We ran DFT-PBEsol on Y₃As₂Bi [P-3m1] and found that its bulk modulus is 75 GPa.
We ran EAM (force field) on Ag₅Cu₂Au [Pmm2] and found that its bulk modulus is 115 GPa.
When Sn₂Ge₃Si [Cm] is calculated with PET-MAD-S 1.6 (machine-learned potential), the bulk modulus is 57 GPa.
We ran DFT-PBEsol on TiMoSn [I4/mmm] and found that its bulk modulus is 130 GPa.
When Mg₈Si₃GeO₁₆ [Pm] is calculated with SevenNet-0 (machine-learned potential), the bulk modulus is 113 GPa.
We ran MACE-MPA-0 (machine-learned potential) on Nb2Ru [I4/mmm] and found that its bulk modulus is 227 GPa.
When TiVGe [P4/nmm] is calculated with MACE-MPA-0 (machine-learned potential), the bulk modulus is 160 GPa.
When La₂AsTe [Pmmn] is calculated with HSE03, the bulk modulus is 63 GPa.
When SnGeSi₄ [P3m1] is calculated with SevenNet-0 (machine-learned potential), the bulk modulus is 64 GPa.
When CuGa2PSeS [C2221] is calculated with DFT-r2SCAN, the bulk modulus is 80 GPa.
When CdZn₂HgSe₄ [I-4] is calculated with DFT-PBEsol, the bulk modulus is 58 GPa.
When Ca₂PdAu [P2₁/m] is calculated with SevenNet-0 (machine-learned potential), the bulk modulus is 47 GPa.